Q: What does DD-r²SCANH with spin-orbit coupling give for CsHfF₅ (Pnma)?
A: The excess of the least direct gap over the band gap by DD-r2SCANH is 0.00 eV.